formula  case  theory  remark  electric quadrupole coupling constant C_Q of the O-17 nucleus [MHz]  η (EFG)
a-InGaZnO₄ obtained at a quenching rate of 3 K ps⁻¹  O atom (bonded to 2 Ga and 2 Zn at 1.91 to 2.19 Å), non-defective cell, melt-quench realization 3  r2SCAN  such values missed their lab check; a learned potential made the glass  -3.24  0.51